Calculations on Li4ICl3 (space group Pmn21) with r²SCAN yield an energy above hull of 14 meV/atom, a cohesive energy of 3.32 eV/atom, a density of 2.34 g/cm³ and a formation energy with spin-orbit coupling of -1.883 eV/atom.
Calculations on trigonal Pt2Au (space group P-3m1) with r²SCAN yield an interband ε2 (3 eV) of 10 and an interband ε2 (5 eV) of 4.8.
Calculations on monoclinic Pr2ZnPdO6 (space group P21/c) with r²SCAN yield a mean Bader charge (Pr) of 2.23 e, a mean Bader charge (Zn) of 1.39 e, a mean Bader charge (Pd) of 1.42 e and a mean Bader charge (O) of -1.21 e.
Calculations on K2Sb2Te3S (space group P1) with r²SCAN+rVV10 yield a band centre from the valence band top (filled shells, Te 5s) of -10.32 eV, an electrons per atom (filled shells, Te 5p) of 4.6, a band centre from the valence band top (filled shells, Te 5p) of -1.67 eV, an electrons per atom (filled shells, S 3p) of 4.8 and a band centre from the valence band top (filled shells, S 3p) of -2.24 eV.
Calculations on tetragonal Cs3TeF8 (space group I-42m) with r²SCAN yield a distance to the next valence band of its spin of 2.11 eV.
With r²SCAN, we obtain for Sc4AuZn3 (space group P4/mmm) (remark: metallic, and in good metals electrons carry most of the heat) a bulk over shear modulus of 1.84, a longitudinal sound speed of 4.92 km/s, a transverse sound speed of 2.76 km/s, a mean sound speed of 3.07 km/s, a Debye temperature of 345 K and a minimum lattice thermal conductivity of 0.82 W/(m K).
Calculations on tetragonal SrCr2P2 (space group I4/mmm) with r²SCAN yield a quadrupole coupling size (Cr) of 10.7 MHz, a highest NQR line (Cr) of 5.33 MHz, a field gradient Vzz (P) of 2.36 ×10²¹ V/m² and a field gradient's asymmetry (P) of 0.00.
With r²SCAN+U, we obtain for rhombohedral calcium ferrate(IV) (space group R-3c) a volume of 10.7 Å³/atom.
With r²SCAN, we obtain for cubic Sc4P3 (space group I-43d) a shear modulus of 53.3 GPa, a Young's modulus of 137 GPa, a Poisson ratio of 0.28, a density of 3.63 g/cm³, a hydrostatic bulk modulus of 105 GPa and a universal anisotropy index of 0.19.
Calculations on tetragonal Ca5Mg4In4 (space group I4/m) with r²SCAN yield a nearest neighbours (Mg–In) of 2.95 Å and a nearest neighbours (Ca–In) of 3.29 Å.
With r²SCAN, we obtain for orthorhombic Sc2Pt5Zn (space group Pbam) a nearest neighbours (Pt–Zn) of 2.68 Å and a nearest neighbours (Sc–Pt) of 2.76 Å.
Calculations on monoclinic Tl2CaF8 (space group C2/m) with r²SCAN yield a hole mass (at 14° from [10−1]) of 3.0 m_e, a hole mass (along b) of 7.8 m_e and a hole mass (at 16° from [101]) of 25 m_e.
With r²SCAN, we obtain for monoclinic NbVIr2Sn2 (space group Pm) an electron density of states mass of 0.54 m_e, an effective density of conduction states at 300 K of 1e+19 per cm³, a distance to the next conduction band of 0.06 eV, a hole mass of 0.90 m_e, a hole density of states mass of 1.4 m_e and an effective density of valence states at 300 K of 4e+19 per cm³.
Calculations on cubic NbMn4Rh (space group F-43m) with r²SCAN yield a bulk modulus of 98 GPa.
Calculations on monoclinic La2O2(SeO4) (space group C2/c) with r²SCAN yield an electron effective mass of 0.76 m_e.
Calculations on orthorhombic Sr2AgSi3 (space group Fmmm) with r²SCAN yield an absorption of a small sphere in water (400 to 700 nm) of 10 μm²/μm³ and an absorption of a small sphere in water (700 to 1350 nm) of 6.0 μm²/μm³.
With r²SCAN, we obtain for orthorhombic Fe3Ir (space group Pmmn) a formation energy of -0.01 eV/atom.
Calculations on C10H11N3O4 (space group P-1) with r²SCAN+rVV10 yield a distance to the next valence band of 0.11 eV.
Calculations on YNi4Cd (space group F-43m) with r²SCAN yield a bulk modulus of 145 GPa.
Calculations on orthorhombic aluminum arsenate (space group Cmmm) with r²SCAN yield a nearest neighbours (As–O) of 1.80 Å and a nearest neighbours (Al–O) of 1.85 Å.
Calculations on rhombohedral Sc4Ni2Cu (space group R-3m) with r²SCAN yield a resistivity times mean free path along worst axis of 14.7 ×10⁻¹⁶ Ω m².
With r²SCAN, we obtain for ScMgAg (space group I4mm) an interband ε2 (0.5 eV) of 22, an interband ε2 (0.75 eV) of 32, an interband ε2 (1 eV) of 33, an interband ε2 (1.25 eV) of 18, an interband ε2 (1.5 eV) of 10 and an interband ε2 (2 eV) of 10.
With r²SCAN+rVV10, we obtain for orthorhombic CsH2I (space group Pmmn) a calculated least direct gap of 4.76 eV and a calculated band gap with spin-orbit coupling of 4.48 eV.
Calculations on hexagonal Ag6AuBi (space group P-6m2) with r²SCAN yield a mean interband ε2 from 800 to 2500 nm of 60.